Simulation summary

Ba6Au3N2 (space group I4/mmm) was studied in DFT (r2SCAN), where its mean Bader effective charge QB of Ba equals 1.23 e, its mean Bader effective charge QB of Au equals -1.27 e and its mean Bader effective charge QB of N equals -1.79 e.

Within r2SCAN+rVV10, monoclinic MnAlTe4 (space group P2/m) is found to have a DOS at EF with SOC of 0.39 per eV per atom.